Computed values

[a mean-field microkinetic model on RPBE//rev-vdW-DF2 (worse than guessing on published processes)] thermal Ru ALD (Ru(acac)2(CO)₂ + N₂H₄) on Ru(101̄5), doses: 10 Pa for 2 s then 100 Pa for 10 s, with 5 s purges, acac: acetylacetonate (remark: this model missed its lab check; every site acts as a step edge in the model; the model has no sink for the precursor's carbon, so any that stays limits growth; no growth of Ru; that may be false, as this functional puts deposition too far uphill): net per-cycle Ru growth at 400 °C = 0.051 atoms/nm²